AgIn [P3m1] / rSCAN / average Fermi velocity 10.12 10⁵ m/s
trigonal Al$_2$NP [P3m1, No. 156], (11$\bar{2}$0) facet, 5.2 Å film / hybrid DFT (HSE06) / IP 5.9 eV
rutile GeO$_2$, (100) facet, 4.4 Å film / DFT (LDA) / γ$_{surf}$ 1.4 J/m²
orthorhombic ordered Sn$_{0.5}$Si$_{0.5}$O$_2$ [C222$_1$, No. 20] / SevenNet-l3i5 (machine-learned potential) / formation energy -2.0 eV/atom